Calculated properties

| compound | space group | theory | remark | hole effective mass (harmonic mean over directions) [m_e] |
|---|---|---|---|---|
| Cl3IPdRb2 | No. 38 | LAK | doubtful | 1.841 |